{"formula": "Cs2RbBr3", "sg": "P-3m1", "xc": "DFT (LDA)", "directional harmonic mean hole mass ⟨1/m_h*⟩⁻¹ [m₀]": 1.429}
{"formula": "Mg3SrBaO5", "sg": "Imm2, orthorhombic", "xc": "TASK", "directional harmonic mean hole mass ⟨1/m_h*⟩⁻¹ [m₀]": 1.002}
{"formula": "AlInCu2Te4", "sg": "I-42m, tetragonal", "xc": "DFT-r2SCAN", "directional harmonic mean hole mass ⟨1/m_h*⟩⁻¹ [m₀]": 0.230}
{"formula": "SrK2I4", "sg": "C2/m, monoclinic", "xc": "DFT-HSE06", "remark": "doubtful", "directional harmonic mean hole mass ⟨1/m_h*⟩⁻¹ [m₀]": 4.130}
{"formula": "InAgC4P2N2", "sg": "Cmm2, orthorhombic", "xc": "DFT-PBEsol", "directional harmonic mean hole mass ⟨1/m_h*⟩⁻¹ [m₀]": 2.099}
{"formula": "Cs2PoCl6", "sg": "Fm-3m, cubic", "xc": "DFT (LDA)", "directional harmonic mean hole mass ⟨1/m_h*⟩⁻¹ [m₀]": 2.379}
{"formula": "In2YNaCl6", "sg": "R3, rhombohedral", "xc": "DFT-PBEsol", "directional harmonic mean hole mass ⟨1/m_h*⟩⁻¹ [m₀]": 2.090, "G_H [GPa]": 5.77, "VRH Young's modulus [GPa]": 15.55, "single-crystal elastic constant C11 [GPa]": 29.96, "single-crystal elastic constant C12 [GPa]": 20.73}
{"formula": "SrBaCl4", "sg": "P4/nmm, tetragonal", "case": "2 + 2 superlattice", "xc": "DFT (LDA)", "remark": "doubtful", "directional harmonic mean hole mass ⟨1/m_h*⟩⁻¹ [m₀]": 0.999}